Formula & Symmetry & Case & Functional & Result \\
\hline
sodium selenoantimonate & No. 217 & on the lattice of Na3SbS4 & r2SCAN & average nearest-neighbor distance ⟨d_NN⟩ 2.657 Å; avg. 1NN shell distance (Se site) 2.477 Å \\
Ru2CoCu & No. 25 & - & LDA & net magnetization 0.39 μB/atom \\
BiGe2SbS5 & - & freestanding sheet, +1.5% biaxial strain in its plane & PBEsol & calculated minimum direct band gap 0.689 eV \\
ordered Cd0.5Zn0.5S & No. 156 & +2.4% biaxial strain in the (10-10) plane, other dimensions held & revPBE & calculated band gap E_g 1.21 eV \\